Simulation summary

## La1 Rb1 S2 (R-3m)
the study of doping limits (r2SCAN+rVV10, against HSE06's band edges) results
p-type doping limit above the VBM: 0.71 eV
n-type dopability limit below the conduction-band minimum (CBM): -0.28 eV

## Cs2HfI6 (Fm-3m)
the study of doping limits (r2SCAN+rVV10, against HSE06's band edges) results
p-type doping limit above the VBM: -0.11 eV
n-type dopability limit below the conduction-band minimum (CBM): -0.24 eV